Simulation summary

C10H13NO4 (P-1, No. 2) | r2SCAN+rVV10 | mean net atomic charge of C from Bader analysis 0.49 e | mean net atomic charge of H from Bader analysis 0.09 e | mean net atomic charge of O from Bader analysis -1.19 e | mean net atomic charge of N from Bader analysis -1.32 e
HgGa2Te2S2 (C2) | r2SCAN+rVV10 | mean net atomic charge of Hg from Bader analysis 0.35 e | mean net atomic charge of Ga from Bader analysis 1.00 e | mean net atomic charge of Te from Bader analysis -0.33 e | mean net atomic charge of S from Bader analysis -0.85 e
Hg2PbCs3F9 (P-3m1, No. 164) | r²SCAN | mean net atomic charge of Cs from Bader analysis 0.92 e | mean net atomic charge of Pb from Bader analysis 1.60 e | mean net atomic charge of Hg from Bader analysis 1.30 e | mean net atomic charge of F from Bader analysis -0.77 e
SnIn5Ag (C2/c, No. 15) | r²SCAN | mean net atomic charge of Ag from Bader analysis -0.30 e | mean net atomic charge of In from Bader analysis 0.08 e | mean net atomic charge of Sn from Bader analysis -0.11 e
Bi2Y4S9 (P-3c1, No. 165) | r2SCAN+rVV10 | mean net atomic charge of Y from Bader analysis 2.05 e | mean net atomic charge of Bi from Bader analysis 1.45 e | mean net atomic charge of S from Bader analysis -1.23 e
Np2AgNa3Te6 (C2/m, No. 12) | r2SCAN+rVV10 | mean net atomic charge of Na from Bader analysis 0.85 e | mean net atomic charge of Ag from Bader analysis 0.31 e | mean net atomic charge of Np from Bader analysis 1.72 e | mean net atomic charge of Te from Bader analysis -1.05 e
C14H19NO3S (P-1, No. 2) | r2SCAN+rVV10 | mean net atomic charge of C from Bader analysis 0.09 e | mean net atomic charge of H from Bader analysis 0.05 e | mean net atomic charge of O from Bader analysis -1.32 e | mean net atomic charge of N from Bader analysis -1.37 e | mean net atomic charge of S from Bader analysis 3.18 e
FrYTe2 (R-3m) | r2SCAN+rVV10 | mean net atomic charge of Fr from Bader analysis 0.76 e | mean net atomic charge of Y from Bader analysis 1.89 e | mean net atomic charge of Te from Bader analysis -1.32 e
W2Hf2C3 (C2/m, No. 12) | r²SCAN | mean net atomic charge of Hf from Bader analysis 1.90 e | mean net atomic charge of W from Bader analysis 0.93 e | mean net atomic charge of C from Bader analysis -1.89 e
InCeSrCl6 (P-31c, No. 163) | r2SCAN+U | mean net atomic charge of Sr from Bader analysis 1.64 e | mean net atomic charge of Ce from Bader analysis 2.10 e | mean net atomic charge of In from Bader analysis 0.85 e | mean net atomic charge of Cl from Bader analysis -0.76 e
In6Pd4Ca (P-6m2, No. 187) | r²SCAN | mean net atomic charge of Ca from Bader analysis 1.45 e | mean net atomic charge of Pd from Bader analysis -0.86 e | mean net atomic charge of In from Bader analysis 0.33 e
InRaSb (Pnma, No. 62) | r2SCAN+rVV10 | mean net atomic charge of Ra from Bader analysis 1.33 e | mean net atomic charge of In from Bader analysis -0.01 e | mean net atomic charge of Sb from Bader analysis -1.33 e
CoLa3Sr (Cmmm, No. 65) | r²SCAN | mean net atomic charge of Sr from Bader analysis 0.82 e | mean net atomic charge of La from Bader analysis 0.31 e | mean net atomic charge of Co from Bader analysis -1.75 e
TaVMo14 (Cmmm) | r²SCAN | mean net atomic charge of Ta from Bader analysis 0.58 e | mean net atomic charge of V from Bader analysis 0.77 e | mean net atomic charge of Mo from Bader analysis -0.10 e
MoW4V3 (P4/mmm, No. 123) | r²SCAN | mean net atomic charge of V from Bader analysis 0.75 e | mean net atomic charge of W from Bader analysis -0.57 e | mean net atomic charge of Mo from Bader analysis 0.01 e
PtRaH6 (R-3m, No. 166) | r²SCAN | mean net atomic charge of Ra from Bader analysis 1.62 e | mean net atomic charge of Pt from Bader analysis 0.08 e | mean net atomic charge of H from Bader analysis -0.28 e